Calculated properties

Compound & System & Theory & Remark & Piezoelectric constant d33,f of a clamped film (along its normal) [pm/V] \\
\hline
wurtzite AlN with B on 8.33% of the cation sites & (0001) film at -1% biaxial strain, one quasi-random Al44B4N48 cell, single domain & DFT-r2SCAN & the same calculation in r2SCAN+rVV10 missed its lab check & 2.62 \\
polar Pca2₁ HfO2 containing Sc on 6.25% of cation sites together with compensating O-site vacancies on 1.56% of O sites & biaxially strained (+3%) (001) film, one Hf30Sc2O63 special quasi-random supercell, monodomain state, direction 1 the long axis and direction 3 the polar axis, with P measured from fluorite & DFT-PBEsol & not checked against measurements & -7.14 \\
wurtzite-type GaN with magnesium substituted on 8.33% and titanium on 8.33% of the cation sites & (0001) film, equibiaxial strain 0%, one SQS realization (Ga40Mg4Ti4N48), single polarization domain & DFT-r2SCAN & the same calculation in r2SCAN+rVV10 missed its lab check & 2.71 \\
polar Pca2₁ Hf0.5Zr0.5O2 containing Y on 6.25% of cation sites together with compensating O-site vacancies on 1.56% of O sites & biaxially strained (+3%) (001) film, one Hf15Zr15Y2O63 special quasi-random supercell, monodomain state, direction 1 the long axis and direction 3 the polar axis, with P measured from fluorite & r²SCAN+rVV10 & not checked against measurements & -7.55 \\
wurtzite-type AlN with zinc substituted on 8.33% and titanium on 8.33% of the cation sites & (0001) film, equibiaxial strain +2%, one SQS realization (Al40Zn4Ti4N48), single polarization domain & r²SCAN+rVV10 & this method missed its lab check & 8.19 \\
wurtzite GaN with Sc on 33.3% of the cation sites & (0001) film at +2% biaxial strain, one quasi-random Ga32Sc16N48 cell, single domain & DFT-r2SCAN & the same calculation in r2SCAN+rVV10 missed its lab check & 12.20 \\
wurtzite AlN with Hf on 6.25% of the cation sites and compensating vacancies on 2.08% of the cation sites & (0001) film at +2% biaxial strain, one quasi-random Al44Hf3N48 cell, single domain & DFT-r2SCAN & the same calculation in r2SCAN+rVV10 missed its lab check & 7.98 \\
AlN (wurtzite), Sc content 16.7% of cation sites & (0001) film, equibiaxial strain 0%, one SQS realization (Al40Sc8N48), single polarization domain & DFT-r2SCAN & not checked against measurements & 6.72 \\